Computed values

| formula | case | theory | remark | result |
|---|---|---|---|---|
| octafluorocyclobutane adsorbed on bare rutile TiO2(110) | coverage 0.87 per nm², intact | r²SCAN+rVV10 | - | net Bader charge on the adsorbate -0.01 e; vacuum level shift on adsorption -0.44 eV |
| adsorbed NH3 on Ru(0001) with preadsorbed NH at 9.8 per nm² | 1.02 nm² cell | rev-vdW-DF2 | the layer rearranges into a higher form than its reference, and a lower one may exist | net Bader charge on the adsorbate 0.10 e; work function change on adsorption -0.36 eV; highest harmonic wavenumber of the adsorbate 3441 cm-1 |
| CO adsorbed on α-cristobalite SiO2(101) with 4.9 Si-CH3 per nm² | coverage 0.61 per nm², intact | r²SCAN+rVV10 | at best metastable, as a reacted form is lower in r2SCAN+rVV10 | net Bader charge on the adsorbate 0.00 e; vacuum level shift on adsorption 0.01 eV |
| HCl adsorbed on Ir(111) precovered with 5.8 O per nm² | 1.03 nm² cell | rev-vdW-DF2 | an adsorbed state may be short-lived | net Bader charge on the adsorbate 0.14 e; work function change on adsorption -0.47 eV; highest harmonic wavenumber of the adsorbate 2566 cm-1 |
| Mo(cyclo[CCHCHCHCHCH]) adsorbed on Mo(321) | - | rev-vdW-DF2 | - | net Bader charge on the adsorbate -1.11 e; work function change on adsorption (one adsorbate per 1.11 nm²) -0.37 eV; highest harmonic wavenumber of the adsorbate 3064 cm-1 |
| CH3 adsorbate on non-crystalline HfO2 with an areal density of 6.7 OH groups per nm² | coverage 0.84 per nm², intact | r²SCAN+rVV10 | one small patch, and a learned potential made the glass | net Bader charge on the adsorbate 0.02 e; vacuum level shift on adsorption 0.00 eV; magnitude of the adsorbate's Hirshfeld spin moment 0.91 μB |
| RuCpEt(CO)2 adsorbed on amorphous Al2O3 with 7.2 OH per nm² | coverage 0.90 per nm², intact | r²SCAN+rVV10 | one small patch, and a learned potential made the glass; the surface is metastable, as it has a lower form | net Bader charge on the adsorbate 0.00 e; vacuum level shift on adsorption -0.46 eV |
| adsorbed RhCl(CO)2 on Rh(111) with preadsorbed NH at 6.0 per nm² | 1.01 nm² cell | rev-vdW-DF2 | the layer rearranges into a higher form than its reference, and a lower one may exist | net Bader charge on the adsorbate -0.68 e; work function change on adsorption 1.56 eV; highest harmonic wavenumber of the adsorbate 1779 cm-1 |
| TiN(111) with 1 ML O on the next N sites, H on 1/3 of the O, and adsorbed Si2Cl6 | coverage 1.08 per nm², intact | r²SCAN+rVV10 | an idealized termination | net Bader charge on the adsorbate 0.01 e; work function change on adsorption 0.17 eV |